Task: estimate the HSE06 hybrid DFT result for the (100) surface plane of AgAuPdSc (I-4m2) (slab thickness = 6.0 Å) (remark: doubtful: it includes the strain energy of another functional's geometry).
Answer: surface energy 1.38 J m-2

Q: What does DFT (PBEsol) give for the Ba4AsBr5 (100) surface (Immm, No. 71) (d_slab = 4.9 Å)?
A: The surface energy is 0.33 J m-2.

Q: What does DFT (PBEsol) give for the (10-10) surface plane of Zn<sub>3</sub>Ni<sub>2</sub>PtZr<sub>3</sub> (P-62m) (slab thickness = 18.0 Å)?
A: The surface energy is 2.25 J m-2.

Q: What does CHGNet 0.3.0 (machine-learned potential) give for the (100) surface of Ba2UCuO6 (I4/m) (11.4 Å film)?
A: The surface energy is 0.63 J m-2.

Q: What does r2SCAN+SOC give for the (100) surface plane of La<sub>2</sub>NBi (P4/nmm) (slab thickness = 4.8 Å) (remark: doubtful: it includes the strain energy of another functional's geometry)?
A: The surface energy is 0.74 J m-2.

Task: estimate the MACE-MPA-0 (machine-learned potential) result for the (110) surface plane of ZnCo<sub>2</sub>Ge (P4/mmm) (slab thickness = 4.0 Å).
Answer: surface energy 1.26 J m-2

Q: What does CHGNet 0.3.0 (machine-learned potential) give for the (110) surface plane of Mn<sub>2</sub>TaGe (Fm-3m) (slab thickness = 8.3 Å)?
A: The surface energy is 1.13 J m-2.

Q: What does r2SCAN meta-GGA give for the (110) surface of half-Heusler ScNiBi (F-43m) (6.5 Å film)?
A: The surface energy is 1.30 J m-2.

Q: What does r2SCAN meta-GGA give for the (110) surface plane of GaFeV (I4mm) (slab thickness = 6.0 Å)?
A: The surface energy is 1.93 J m-2.

Task: estimate the vdW-DF2 result for the (001) surface of LaNiGe2 (Pnma) (15.7 Å film) (remark: doubtful: it includes the strain energy of another functional's geometry).
Answer: surface energy 0.88 J m-2

Task: estimate the HISS+SOC result for the (010) surface plane of ordered Mg<sub>0.2</sub>Cd<sub>0.4</sub>Zn<sub>0.4</sub>S (Cm) (slab thickness = 3.9 Å) (remark: doubtful: it includes the strain energy of another functional's geometry).
Answer: surface energy 0.41 J m-2

Task: estimate the SevenNet-0 (machine-learned potential) result for the (110) surface plane of zincblende beryllium oxide (slab thickness = 13.4 Å).
Answer: surface energy 1.31 J m-2